bare Ni(111), ordered monolayer of the phosphonic acid C12H27O3P (R-PO(OH)2 → RPO3* + H2, R = dodecyl), 3.21 molecules per nm², 1 per cell by r2SCAN+rVV10 on rev-vdW-DF2 geometries (remark: not checked against measurements; uncertain by about 0.2 μB) → change in the ferromagnetic slab's spin magnetic moment on monolayer formation 0.4 μB per molecule
bare Co(0001) surface, ordered monolayer of the carboxylic acid C7H5F9O2 (R-COOH → RCOO* + ½ H2, R = 1H,1H,2H,2H-perfluorohexyl), surface density 3.17 molecules per nm², 1 in each cell by optB88-vdW on rev-vdW-DF2 geometries (remark: not checked against measurements; uncertain by about 0.2 μB) → change in the ferromagnetic slab's spin magnetic moment on monolayer formation 0.0 μB per molecule